First-principles data

rock-salt MgO co-substituted with 1 B at Mg sites and 1 N at O sites in 16 formula units, most stable configuration found, fully relaxed, monoclinic Cm, pseudocubic a ≤ b ≤ c; LDA (remark: not checked against measurements; includes local shifts around the defects); mean Mg polar displacement along the a axis 0.020 Å; mean polar off-centring of magnesium along the b axis 0.034 Å; mean Mg polar displacement along the c axis 0.034 Å; ionic dipole moment per unit volume from formal charges 24.8 μC/cm²
rock-salt MgO:B with 2 B_Mg and 1 Mg vacancy in 16 formula units, lowest arrangement found, stress-free, space group Fmm2, pseudocubic axes a ≤ b ≤ c; r²SCAN+rVV10 (remark: not checked against measurements; includes local shifts around the defects); mean Mg polar displacement along the a axis 0.000 Å; mean polar off-centring of magnesium along the b axis 0.000 Å; mean Mg polar displacement along the c axis 0.111 Å; ionic dipole moment per unit volume from formal charges 32.2 μC/cm²